First-principles data

[HSE06] chalcopyrite ZnSiN2, under 15 GPa pressure: calculated electronic band gap = 4.63 eV